{"formula": "tetragonal SrFeAsF", "sg": "P4/nmm", "xc": "r2SCAN", "density [g/cm³]": 5.37, "energy above competing phases [meV/atom]": -41, "cohesive energy [eV/atom]": 4.59}
{"formula": "TiMn2AlC2", "sg": "P63/mmc", "xc": "r2SCAN", "density [g/cm³]": 5.28, "energy above competing phases [meV/atom]": 7, "cohesive energy [eV/atom]": 5.45, "states at Fermi level [per eV per atom]": 0.42}
{"formula": "Ti2In", "sg": "P-3m1", "xc": "r2SCAN", "density [g/cm³]": 6.24, "energy above competing phases [meV/atom]": 0, "cohesive energy [eV/atom]": 4.14, "states at Fermi level [per eV per atom]": 0.57}
{"formula": "tetragonal CsW₂F₇", "sg": "P4/mmm", "xc": "r2SCAN+U+rVV10", "density [g/cm³]": 5.71, "energy above competing phases [meV/atom]": 86}
{"formula": "Cs2NaFeF6", "sg": "P-3m1", "xc": "r2SCAN+U", "density [g/cm³]": 3.96, "energy above competing phases [meV/atom]": 50}
{"formula": "tetragonal LiFe₂P₂", "sg": "I4/mmm", "xc": "r2SCAN", "density [g/cm³]": 4.76, "energy above competing phases [meV/atom]": 66, "cohesive energy [eV/atom]": 4.01, "states at Fermi level [per eV per atom]": 0.33}
{"formula": "tetragonal K₂LiVO₄", "sg": "I4̄", "xc": "r2SCAN", "density [g/cm³]": 2.77, "cohesive energy [eV/atom]": 4.84}
{"formula": "L12 TiPd₃", "sg": "Pm3̄m", "xc": "r2SCAN", "density [g/cm³]": 10.33, "energy above competing phases [meV/atom]": 9, "cohesive energy [eV/atom]": 4.90, "states at Fermi level [per eV per atom]": 0.30}
{"formula": "tetragonal CaPtGe₃", "sg": "I4mm", "xc": "r2SCAN", "density [g/cm³]": 7.60, "cohesive energy [eV/atom]": 4.47, "states at Fermi level [per eV per atom]": 0.28}
{"formula": "tetragonal Ba₃FeOsO₇", "sg": "I4mm", "xc": "r2SCAN+U", "density [g/cm³]": 7.27}
{"formula": "hexagonal BaP₂N₄", "sg": "P6̄2m", "xc": "r2SCAN", "density [g/cm³]": 4.59, "energy above competing phases [meV/atom]": 7, "cohesive energy [eV/atom]": 5.03}
{"formula": "orthorhombic potassium metasilicate", "sg": "Cmcm", "xc": "r2SCAN+rVV10", "density [g/cm³]": 2.63, "cohesive energy [eV/atom]": 5.09, "lab value": "K2SiO3 (orthorhombic): density 2.417 g/cm³"}
{"formula": "orthorhombic Mn₂NiAs", "sg": "Cmcm", "xc": "r2SCAN", "density [g/cm³]": 7.03, "cohesive energy [eV/atom]": 3.84, "states at Fermi level [per eV per atom]": 0.23}
{"formula": "rhombohedral Np₃Pd₂As₂Te", "sg": "R3̄m", "xc": "PBE", "density [g/cm³]": 10.65, "energy above competing phases [meV/atom]": 2, "cohesive energy [eV/atom]": 4.54, "states at Fermi level [per eV per atom]": 1.38}
{"formula": "Co9H", "sg": "P-3m1", "xc": "r2SCAN", "density [g/cm³]": 8.99, "cohesive energy [eV/atom]": 4.45, "states at Fermi level [per eV per atom]": 0.62}
{"formula": "tetragonal Cu₂GeO₄", "sg": "I4̄2m", "xc": "r2SCAN", "density [g/cm³]": 5.21, "energy above competing phases [meV/atom]": 113, "cohesive energy [eV/atom]": 4.39}
{"formula": "EuSnF7", "sg": "P21", "xc": "r2SCAN", "density [g/cm³]": 4.79, "energy above competing phases [meV/atom]": -57, "cohesive energy [eV/atom]": 4.58}
{"formula": "rhombohedral Li₃Cr₅Te₈", "sg": "R3̄m", "xc": "PBE", "density [g/cm³]": 5.76, "energy above competing phases [meV/atom]": 75, "cohesive energy [eV/atom]": 3.16, "states at Fermi level [per eV per atom]": 0.26}
{"formula": "orthorhombic Na₃AuS₂", "sg": "Ibam", "xc": "r2SCAN", "density [g/cm³]": 4.00, "energy above competing phases [meV/atom]": 6, "cohesive energy [eV/atom]": 3.15}
{"formula": "CaIn2S4", "sg": "R-3m", "xc": "r2SCAN+rVV10", "density [g/cm³]": 3.70, "energy above competing phases [meV/atom]": 51, "cohesive energy [eV/atom]": 4.04, "lab value": "CaIn2S4 (spinel, Fd-3m): density 4.198 g/cm³ (X-ray density)"}
{"formula": "tetragonal Mn₃Ni₂Be₄Tl", "sg": "I4/mmm", "xc": "r2SCAN+rVV10", "density [g/cm³]": 7.01, "energy above competing phases [meV/atom]": 131, "cohesive energy [eV/atom]": 3.94, "states at Fermi level [per eV per atom]": 0.49}
{"formula": "tetragonal barium aluminum sulfide", "sg": "I4̄", "xc": "r2SCAN+rVV10", "density [g/cm³]": 2.92, "energy above competing phases [meV/atom]": 72, "cohesive energy [eV/atom]": 4.81}
{"formula": "monoclinic FeCo₂ZnC", "sg": "C2/m", "xc": "r2SCAN", "density [g/cm³]": 7.68, "energy above competing phases [meV/atom]": 203, "cohesive energy [eV/atom]": 4.54, "states at Fermi level [per eV per atom]": 0.33}
{"formula": "orthorhombic Cr₂IrB₂", "sg": "Cmmm", "xc": "r2SCAN", "density [g/cm³]": 10.52, "energy above competing phases [meV/atom]": 29, "cohesive energy [eV/atom]": 5.64, "states at Fermi level [per eV per atom]": 0.58}